Cu 5-atom cluster on dimerized Si(100)-(2×1) carrying a single H on every dimer atom, most favorable adsorption geometry found, cluster unreacted with the surface
functional: r2SCAN+rVV10
remark: this method missed its lab check; an atom lies within the surface; includes the cost of raising sunken adatoms to the surface; rests on an intact structure that is metastable against reacting with the surface
average adatom–adatom binding energy per atom of the cluster, isolated-adatom reference (positive = attractive): 0.60 eV
E_detach (one atom to an isolated adatom): 0.84 eV

reaction Ru(PhEt)(chd)* → Ru(PhEt)* + chd* on Ru(10-15), PhEt: ethylbenzene, chd: 1,3-cyclohexadiene
functional: RPBE//rev-vdW-DF2
remark: this method puts whole depositions too far uphill; a bond is so stretched that an adsorbate may be little more than its pieces
reaction energy with each species adsorbed separately: -0.87 eV

surface reaction CH3CH2CH3_ads → CH3CH2CH2_ads + H_ads on NiSi(111), Ni/Si termination
functional: RPBE//rev-vdW-DF2
remark: the reactant is unbound in this method, so this means little
transition-state energy relative to the adsorbed reactant: 1.30 eV

amorphous-phase InGaZnO4, O atom (bonded to 1 In, 1 Ga and 1 Zn; 3.96 Å from the defect) at interstitial H (charge -1; as H on metal; nearest metals Zn at 1.7 Å, Zn at 1.8 Å, Ga at 3.0 Å, Ga at 3.0 Å and Zn at 3.2 Å)
functional: LAK on r2SCAN geometries
remark: such values missed their lab check; a learned potential made the glass; usually not the lowest form at this charge
electric quadrupole coupling constant C_Q of the O-17 nucleus: 3.08 MHz

monoclinic HfO2 (P21/c), vacancy of Hf, charge -4, atom: Hf with 7 O at 1.93 to 2.41 Å, 3.1 Å from the defect
functional: r2SCAN ΔSCF
remark: such values missed their lab check, which had only other elements; the frozen core may make Hf's shifts 10 to 20% too large
ΔEB(Hf 4f) relative to the perfect crystal: -1.20 eV
initial-state Hf 4f binding-energy shift with respect to the pristine crystal: -1.20 eV
ΔEB(Hf 4f) due to final-state effects (vs. the pristine host): 0.00 eV

polar orthorhombic (Pca21) ZrO2 with Y on 12.5% of the cation sites, Ge on 6.25% of the cation sites and compensating vacancies on 3.12% of the O sites, stress-free, one quasi-random Zr26Y4Ge2O62 cell, single domain, axis 1 the long one and 3 along the polarization as counted from fluorite
functional: HSE
remark: not checked against measurements; the polar phase is strongly distorted
elastic modulus C44: 58 GPa
elastic modulus C55: 56 GPa
elastic modulus C66: 84 GPa

atomic F adsorbed on Al-terminated γ-TiAl(110), periodic surface cell of 1.37 square nanometres
functional: optB88-vdW//rev-vdW-DF2
remark: not checked against measurements
average formation energy per adsorbate with respect to F2 gas, 0.7 adsorbates/nm²: -4.25 eV
average formation energy per adsorbate with respect to F2 gas, 11.0 adsorbates/nm²: -4.52 eV

the reaction SiBr2(CH3)2* → SiBr(CH3)2* + Br* on Mo(110)
functional: r2SCAN+rVV10//rev-vdW-DF2
remark: not checked against measurements
reaction energy with each species adsorbed separately: -0.18 eV

α-cristobalite SiO2(101) with a surface fluorine density of 4.9 nm⁻², etch step (*O)SiF3 + HF(g) + HF(g) → *OH + HF(g) + SiF4(g) (HF breaking the last Si-O back bond, with a second HF as the proton's relay; once the site has reacted with 2 HF), lateral cell size: 1.63 nm²
functional: HSE06-D3(BJ)//r2SCAN+rVV10
remark: not checked against measurements
reaction energy ΔEr (free reactants → free products): -0.02 eV
ΔEr for the most favorable site identified (isolated reactants → isolated products): -0.16 eV
E(adsorbed products) − E(separated reactants): -0.63 eV
total desorption energy of the two gaseous products: 0.61 eV

reaction Hacac* → acac* + H* on Al/Ir-terminated IrAl(110), Hacac: acetylacetone (enol), acac: acetylacetonate
functional: rev-vdW-DF2
remark: this method missed its lab check
transition-state energy relative to the adsorbed reactant: 0.27 eV
apparent activation barrier, referenced to the gas-phase reactant: -1.25 eV

Si2Cl6 adsorbate on the clean (111) surface of iridium, coverage 0.98 per nm², reacted: split into SiCl2 (on Ir), SiCl3 (on Ir) and Cl (on Ir), 1 Si-Si and 2 Si-Cl bonds opened and 1 Si-Cl bond formed
functional: vdW-DF2
remark: the same calculation in r2SCAN+rVV10 missed its lab check; other products may be lower
adsorption energy with surface reaction, referenced to the gas-phase molecule (exothermic negative): -2.47 eV

three-coordinated Si defect (2 × Si, 1 × O neighbors) near the interface of Si(001) with SiO2, at a depth of 1.3 Å in the Si from interface 1
functional: HISS
remark: one site in one model; the same calculation in HSE06 failed its lab check
U_eff (q = 0): 1.17 eV

Kr–Re pair (neutral atoms, isolated), most stable electronic state found, plus sign indicates excess positive charge on the Re side
functional: scalar-relativistic r2SCAN
electric dipole moment μ(r = 2.4 Å): -3.16 D
electric dipole moment μ(r = 2.6 Å): -2.66 D
electric dipole moment μ(r = 2.8 Å): -2.14 D
electric dipole moment μ(r = 3 Å): -1.66 D
electric dipole moment μ(r = 3.25 Å): -1.16 D
electric dipole moment μ(r = 3.5 Å): -0.76 D

CoSi2 (cobalt disilicide) (Fm-3m), V_Co-V_Si divacancy
functional: r²SCAN
remark: not checked against measurements
complex binding energy (Si vacancy and Co vacancy, energy released on pairing): 0.18 eV

tetragonal (P42/nmc) Hf0.5Zr0.5O2 with Ge on 6.25% of the cation sites, clamped to the polar phase's (001) plane at +2% biaxial strain, in its own lowest orientation, one quasi-random Hf15Zr15Ge2O64 cell
functional: r²SCAN
remark: not checked against measurements; the tetragonal cell is distorted, and is tetragonal only on average
shortest edge length of the pseudo-cubic unit cell: 5.055 Å
intermediate pseudocubic lattice constant: 5.129 Å
longest pseudocubic axis: 5.408 Å

fluorinated (0001) surface of wurtzite ZnO (initial bridging F coverage 5.6 nm⁻²) at an adsorbed HF coverage of 5.5 nm⁻², removal of one surface atom as H2O(g), in-plane supercell area: 1.08 nm2
functional: HSE06//r2SCAN+rVV10
remark: not checked against measurements; a rebuilt layer, which a real surface needn't reach; an upper bound; the polar slab has an unscreened field
ΔE_rem (minimum over sites found, any ligands supplied by the surface): 2.16 eV

gas-phase ion-pair dissociation e⁻ + MnI2 → MnI⁺ + I⁻ + e⁻
functional: PBE0-D3(BJ)//ωB97X-D3(BJ)
remark: not checked against measurements
reaction threshold energy from thermochemistry at 0 K: 7.84 eV

wurtzite Al0.67Sc0.33N with substitutional Mg (4.17% of cations) and substitutional O (4.17% of anions), zero pressure, single Al30Sc16Mg2N46O2 SQS realization, uniform (no nucleation or domain walls) switching through the layered hexagonal structure
functional: r2SCAN+rVV10
remark: not checked against measurements
ferroelectric switching energy barrier: 69.9 meV per formula unit
energy of the polarization-reversed state with respect to the starting state, for a fixed dopant arrangement: 6.1 meV per formula unit

2H-aluminum nitride, Al vacancy complexed with Al-site Be, net spin moment: 1 μB for charge +1, 0 μB for charge 0, metastable defect configuration for charge 0
functional: DD-r2SCAN + one-dimensional multiphonon theory with HSE06 coupling
remark: the same atoms are lower as another defect; from an extrapolated curve; depends on where the coupling is taken; such values missed their lab check badly, and real capture can be far faster
direct multiphonon hole capture cross-section at 300 K, charge state 0: 3.6e-20 cm²

bare W(110) versus amorphous SiO2 with 4.1 OH per nm², initial uptake of bis(cyclopentadienyl)dimethylhafnium after the inhibitor butanal (100 Pa; a layer with a one-molecule gap in each cell wherever it stays), precursor at 10 Pa
functional: transition-state theory on rev-vdW-DF2//r2SCAN+rVV10 (no better than guessing on published processes)
remark: this method missed its lab check on sticking probabilities; first steps on ideal surfaces, not a film's selectivity; one patch of a glass that a learned potential made; the slab has a lower form; this approach missed its lab check on selectivity; uptake on W(110) is rough
log10 uptake rate on W(110) minus log10 uptake rate on SiO2 at 150 °C: -3.9
log10 uptake rate on W(110) minus log10 uptake rate on SiO2 at 250 °C: -4.3

bare W(110), one impact of a neutral 50 eV Ar atom, incident along the normal, on a line that passes 0.87 Å from W at the top and 0.84 Å from W 2.1 Å below the top, slab at 0 K, at the moment of the greatest force on the projectile
functional: PBEsol on r2SCAN geometries
remark: not checked against measurements; one trajectory, not a mean
potential energy change ΔE_pot from the resting slab and far-off projectile: 28.14 eV

PSG with a 1:8 P:Si atomic ratio (modeled as Si32P4O74), one Ar atom, most stable location in one simulation box, center-to-nearest-atom distance in undisturbed glass: 3.13 Å, shortest contact: Ar···O 3.17 Å
functional: r2SCAN on r2SCAN+rVV10 geometries
remark: not checked against measurements; the glass is a bond-switching model
dissolution energy (referenced to the free gas, negative if favorable): -0.04 eV

amorphous oxide with a metal composition of In:Ga:Zn = 2:1:1, O atom (neighbours Zn at 1.91 Å (which has 4 O), Zn at 1.98 Å (4 O), In at 2.20 Å (5 O), In at 2.39 Å (6 O); 2.67 Å from the defect) at an O vacancy (charge +2; the missing O was bonded to 3 In and 1 Zn; nearest metals In at 2.2 Å, In at 2.6 Å, Zn at 2.7 Å, In at 2.7 Å and In at 3.3 Å)
functional: r²SCAN
remark: such values missed their lab check; a learned potential made the glass; includes a lasting rearrangement of the glass
electric quadrupole coupling constant C_Q of the O-17 nucleus: 1.05 MHz
quadrupolar asymmetry parameter ηQ: 0.74

single O-for-S substitution in a freestanding 2H-MoS2 monolayer strained in plane to εxx = εyy = +2%
functional: r2SCAN+rVV10
stable charge state at midgap Fermi level: 0.00 e